Calculated properties

Formula & Space group & Method & L* & CIELAB a* & CIELAB b* & CIELAB chroma C* \\
\hline
LaNi4Ga8 & I4/mmm & DFT-r2SCAN & 77 & 1 & 3 & 3 \\
Pd7AuTe2 & I4/mmm & DFT-r2SCAN & 82 & -2 & 5 & 5 \\
orthorhombic BaMgPtZn$_2$ & Imm2 & DFT-r2SCAN & 83 & 0.00 & 11 & 11 \\
CsCl-type plutonium monotelluride & - & r²SCAN+rVV10 & 62 & -1 & -3 & 3 \\
orthorhombic Ba$_3$InAlSi$_2$ & Imm2 & DFT-r2SCAN & 70 & 0.00 & -3 & 3 \\
tetragonal ScAg$_3$Au$_{12}$ & P4/mmm & DFT-r2SCAN & 85 & 9 & 19 & 21 \\
ScZr3Sn2C2 & P3m1 & DFT-r2SCAN & 77 & -2 & 2 & 3 \\
tetragonal Li$_6$Eu$_2$P$_5$ & I4/mmm & DFT-r2SCAN & 59 & 0.00 & -8 & 8 \\
orthorhombic Sr$_2$PdAu$_3$ & Pmm2 & DFT-r2SCAN & 70 & -1 & 4 & 4 \\
Sr4Au2In5 & P2/m & DFT-r2SCAN & 82 & 1 & 12 & 12 \\
orthorhombic Ta$_4$SiC$_2$ & Cmcm & DFT-r2SCAN & 79 & -2 & 5 & 5 \\
Rh5CuIn4 & P4/mmm & DFT-r2SCAN & 77 & 1 & 1 & 2 \\
ZrSeI & Pmmn & r²SCAN+rVV10 & 61 & -8 & 1 & 8 \\
SrSi & Pnma & DFT-r2SCAN & 70 & 4 & 5 & 6 \\
triclinic Bi$_2$Pd$_3$RhO$_8$ & P-1 & DFT-r2SCAN & 60 & 0.00 & -2 & 2 \\
tetragonal Y$_5$IrPd$_4$ & P4/mmm & DFT-r2SCAN & 75 & 3 & 16 & 16 \\
orthorhombic Ba$_2$CuAu$_3$ & Fmmm & DFT-r2SCAN & 73 & 2 & 5 & 6 \\
monoclinic TaPt$_2$Cu$_2$ & C2/m & DFT-r2SCAN & 79 & 0.00 & 2 & 2 \\
monoclinic Ca$_2$AgZn & P2$_1$/m & DFT-r2SCAN & 88 & -2 & 5 & 5 \\
orthorhombic WRuRhIr & Pmmm & DFT-r2SCAN & 86 & 1 & 1 & 1 \\
monoclinic PdPt$_5$Cu$_6$ & P2/m & DFT-r2SCAN & 83 & 3 & 7 & 7 \\
hexagonal TiMn$_6$Ge$_6$ & P6/mmm & DFT-r2SCAN & 78 & 1 & 4 & 5 \\
tetragonal SrMgAuSn$_2$ & I-4m2 & DFT-r2SCAN & 75 & -4 & 0.00 & 4 \\
monoclinic Y$_3$PtGe$_3$ & C2/m & DFT-r2SCAN & 72 & -1 & 0.00 & 1 \\
tetragonal Cu$_{12}$Ga$_3$Al & P4/mmm & DFT-r2SCAN & 82 & 3 & 2 & 4 \\
tetragonal La$_2$MgInN & P4/mmm & DFT-r2SCAN & 76 & 1 & 2 & 2 \\
orthorhombic Ba$_2$SnN$_2$ & Cmce & DFT-r2SCAN & 59 & -1 & -4 & 4 \\
orthorhombic SrAuZn$_2$Al & Imm2 & DFT-r2SCAN & 86 & -2 & 7 & 7 \\
AcAuGa6 & P4/mmm & DFT-r2SCAN & 81 & 0.00 & -3 & 3 \\
monoclinic Co$_3$PtSe$_8$ & C2/m & r²SCAN+rVV10 & 75 & -1 & -3 & 3 \\
tetragonal SrCoPH & P4/nmm & DFT-r2SCAN & 63 & 5 & 4 & 6 \\
tetragonal RbMnRuAs$_2$ & I-4m2 & DFT-r2SCAN & 65 & 6 & 0.00 & 6 \\